1. LaCuO3 (No. 40): r2SCAN computed band gap 1.25 eV
2. (010) Sr3In4Ga2 surface (No. 12), 9.7 Å film: r2SCAN+SOC computed band gap 0.00 eV
3. (100) Zr5Cu2Al surface (No. 139), 4.3 Å film: r2SCAN computed band gap 0.00 eV
4. (11-20) SrSbAsO6 surface (No. 149), 7.7 Å film: r2SCAN+rVV10 computed band gap 2.83 eV
5. ordered Sb2S1.5Te1.5 (No. 10), isolated sheet, 1 layer: HSE06+D3(BJ) computed band gap 0.33 eV
6. (100) Au2Ag surface (No. 62), 8.7 Å film: vdW-DF-C09 computed band gap 0.00 eV
7. CdSbSe2I (C2/m), (110) surface, 7.9 Å film: HISS+SOC computed band gap 2.66 eV
8. CrSeBr (No. 59): TASK computed band gap 0.00 eV
9. ordered Ba0.75Ca0.25 (No. 123): r2SCAN+SOC computed band gap 0.00 eV
10. ScPdIn2 (No. 63): HSE12s computed band gap 0.00 eV
11. (001) MgAgBi surface (No. 129), 20.6 Å film: HSE06 computed band gap 0.00 eV
12. MgCrO3 (R-3), (0001) surface, 9.1 Å film: HSEsol (remark: doubtful) computed band gap 0.90 eV
13. (11-20) CoPt2Cu surface (No. 160), 5.3 Å film: HSE06 computed band gap 0.00 eV
14. (10-10) Pd6Ge2As surface (No. 189), 17.8 Å film: rMS-RPBEl computed band gap 0.00 eV
15. Ag2SnSe3, slab cut parallel to the (010) plane, about 13 Å thick ({110} on the underlying cubic axes), with S for the outermost Se: HSE06 computed band gap 0.36 eV
16. Ca6CuPd2Au3 (No. 65): HSE06 computed band gap 0.00 eV
17. Mg3V2O8 (No. 166): HSE06 computed band gap 4.75 eV; vs observed: Mg3V2O8 (Cmce): optical gap = 3.85 eV (fundamental absorption boundary, optical absorption)
18. (110) Ti2NbCN2 surface (No. 139), 8.6 Å film: r2SCAN-L computed band gap 0.00 eV
19. K2NaGaH6 (Fm-3m): HSE06 computed band gap 1.98 eV
20. HfZr2STe5 (No. 8), isolated sheet, 1 layer: HSE03 computed band gap 0.00 eV
21. MoSi2-type Au2Al: PBEsol computed band gap 0.00 eV; vs observed: Au2Al (phase not stated): band gap = 0 eV (metallic, no gap)
22. Ag3NbSe3Te (No. 160): HSE06 computed band gap 2.05 eV
23. (110) ordered Hf0.8Ti0.2Zn surface (No. 123), 4.6 Å film: HISS+SOC computed band gap 0.00 eV
24. YNi2Zn4 (P42/mnm), (001) surface, 4.0 Å film: r2SCAN computed band gap 0.00 eV